DFT results

Task: estimate the r2SCAN on HSE06 geometries result for interstitial Ti (Tiᵢ) in m-HfO₂ (charge -1, spin 1/2, about C1 symmetry, nucleus: Hf with 7 O at 2.10 to 2.28 Å and 1 Ti at 2.58 Å, 2.58 Å from the atom with the most spin) (remark: hardly checked against measurements for such a metal; the orbital term is left out, and may be large; the isotropic part lacks core polarization).
Answer: Hf-177 isotropic HFCC 82.8 MHz and axial part (A∥ − A_iso)/2 of the ¹⁷⁷Hf hyperfine tensor 10.5 MHz